Computed values

1. a bilayer of GaSe-type Ga2SeTe (Se-Ga-Ga-Te from the bottom) in AbbA CaaC stacking, sites lettered from the bottom, anions in capitals: r²SCAN+rVV10 (remark: not checked against measurements) energy relative to AbbA BccB stacking 4.52 meV per unit cell, electrostatic potential step (vacuum above minus below) 702.3 mV, electron transfer from the lower layer to the upper 0.43 ×10¹² cm⁻²